formula; space group; method; remark; result
rhombohedral CdSrO2; R-3m, rhombohedral; rMGGAC; doubtful; harmonic mean of the directional hole effective masses 1.070 m₀
monoclinic AuAsS; Cm, monoclinic; rVV10; without LO-TO splitting; highest phonon wavenumber at q = 0 (without LO–TO splitting) 291 cm⁻¹